Simulation summary

1. isolated Al adatom at the B-type step (triangular microfacet) on Rh(111): transition-state theory on PBEsol (remark: the same calculation in r2SCAN+rVV10 missed its lab check on barriers) rate per path of hopping along the step's foot (25 °C) 8e+06 s⁻¹, rate per path of hopping along the step's foot (100 °C) 1.1e+08 s⁻¹, rate per path of hopping along the step's foot (250 °C) 2e+09 s⁻¹, rate per path of hopping along the step's foot (400 °C) 1e+10 s⁻¹
2. single Co adatom at an A step (with a square microfacet) of Pt(111): transition-state theory on PBEsol (remark: the same calculation in r2SCAN+rVV10 missed its lab check on barriers) rate per path of hopping along the step's foot (25 °C) 0.030 s⁻¹, rate per path of hopping along the step's foot (100 °C) 23 s⁻¹, rate per path of hopping along the step's foot (250 °C) 44000 s⁻¹, rate per path of hopping along the step's foot (400 °C) 2.9e+06 s⁻¹